Calculated properties

r2SCAN+rVV10 predicts that caesium hydride (CsH) (Cmcm) (remark: elastically unstable) has an elastic constant (C11) of 31.6 GPa, an elastic constant (C12) of -2.8 GPa, an elastic constant (C13) of 5.1 GPa, an elastic constant (C22) of 26.7 GPa, an elastic constant (C23) of 9.9 GPa and an elastic constant (C33) of 26.3 GPa.